an adatom of Ta on free-standing monolayer 2H-WSe2
functional: rev-vdW-DF2
favoured charge state q for EF in the middle of the gap: 0.00 e

Te-substitutional O in freestanding ML 2H-MoTe2
functional: rev-vdW-DF2
favoured charge state q for EF in the middle of the gap: 0.00 e

N adsorbed on free-standing single-layer 2H-MoSe2
functional: rev-vdW-DF2
favoured charge state q for EF in the middle of the gap: 0.00 e

Pt on Pd's site in free-standing monolayer PdSe2 (pentagonal)
functional: dielectric-dependent range-separated hybrid r2SCAN
favoured charge state q for EF in the middle of the gap: 0.00 e
single stable charge state: 0.00 e

interstitial Mo inside the layer in free-standing monolayer MoS2 (2H) under 2% biaxial tension
functional: dielectric-dependent range-separated hybrid r2SCAN
remark: a charge is only barely stable
favoured charge state q for EF in the middle of the gap: 0.00 e
q_max (stable charge states): 1 e
lowest stable charge state: -1 e

W-substitutional Sc in freestanding ML 2H-WS2
functional: HSE06
remark: a further charge may be stable
favoured charge state q for EF in the middle of the gap: -1 e
q_max (stable charge states): 0.00 e
lowest stable charge state: -2 e

C substituting for N in free-standing single-layer h-BN
functional: HSE06
favoured charge state q for EF in the middle of the gap: 0.00 e
q_max (stable charge states): 0.00 e
lowest stable charge state: -1 e

O on Se's site in free-standing monolayer MoSSe (Janus 2H)
functional: HSE06
favoured charge state q for EF in the middle of the gap: 0.00 e
single stable charge state: 0.00 e